According to r²SCAN, an In vacancy in bixbyite In2O3 [Ia-3, no. 206] (on the In site with 6 O neighbours at a mean 2.18 Å, net spin 1 μB at charge -2 and 0 μB at charge -3, in a metastable form at charge -2) (remark: one charge is never the lowest (negative U)) has a ΔQ in the one-dimensional configuration coordinate diagram (-2/-3) of 1.17 amu^½ Å and a ΔR_max between charge states -2 and -3 of 0.06 Å.
According to PBE0-D3(BJ)//ωB97X-D3(BJ), the gas-phase dissociation Ru(cod)(CO)3 → Ru(CO)3 + cod (cod: 1,5-cyclooctadiene) (remark: not checked against measurements) has a BDE(0 K) of 2.49 eV.
According to B2GP-PLYP-D3(BJ)//ωB97X-D3(BJ), the gas-phase dissociative ionization e⁻ + RuCpEt(CO) → RuCpEt + CO⁺ + 2 e⁻ (remark: not checked against measurements) has a minimum energy thermochemically required for the reaction at 0 K of 16.50 eV.
According to r2SCAN+rVV10, an O atom (bonded to C, and to 2 Mo of the surface) of intact adsorbed acetylacetone (enol) on Mo(110)-(2×1)-O (θ = 1/2, 3-fold hollow sites) (coverage 0.89 per nm²) (remark: at best metastable, as a reacted form is lower) has a bonded O–C distance of 1.29 Å, a shortest O(adsorbate)–Mo(surface) bond length of 2.24 Å, a longest O–Mo(surf) bond length of 2.27 Å and a height h above the top non-H atom of the adsorbate-free slab of 0.8 Å.
According to RPBE//r2SCAN+rVV10, the reaction InI3* → In vacancy + InI3(g) at a top In atom (originally bonded to 6 F) on InF3(01-12) surface (1.17 nm² cell) (remark: not checked against measurements; a state may be metastable) has an E_des(etch product) of 0.32 eV.
According to HSE, Ca migration by the vacancy mechanism in wurtzite GaN [P63mc] (path: the lowest for long-range travel within one plane, on Ga's site, paired with a vacancy of Ga, charge -4) (remark: the pair may not be bound; a rival form or path lies close; not checked against measurements) has a lowest principal value of the migration dipole tensor, P_saddle − ⟨P_ground⟩ with the ground state averaged over its orientations (positive when it dilates the lattice) of -12.2 eV, an intermediate principal component of the activation elastic dipole, saddle point minus orientation-averaged ground state (positive if it expands the crystal) of -4.5 eV and a largest eigenvalue of ΔPij = Pij(saddle) − ⟨Pij(ground state)⟩ averaged over orientations (positive for lattice expansion) of 5.9 eV.
At the GGA-PBEsol level, a 5-atom Cu cluster on Si(100)-(2×1), with one H on each dimer atom (unreacted with the surface) (remark: the same calculation in r2SCAN+rVV10 missed its lab check; rests on an intact structure that is metastable against reacting with the surface) shows an energy of the heaped or upright form less the flat-lying form of 0.22 eV.
According to harmonic transition-state theory on RPBE//rev-vdW-DF2, conversion of the ring substituent C(C)(CH3) to C(C)(CH2) in adsorbed cyclo[C(C(C)(CH3))CHCHC(CH2)CHCH], with release of H* onto Ru(0001) has a lg(k_fwd/s⁻¹) at 200 °C of 4.0, a lg(k_fwd/s⁻¹) at 300 °C of 5.5, a lg(k_fwd/s⁻¹) at 400 °C of 6.6 and a lg(k_rev/s⁻¹) at 300 °C, site-normalised, unit coverages of 7.2.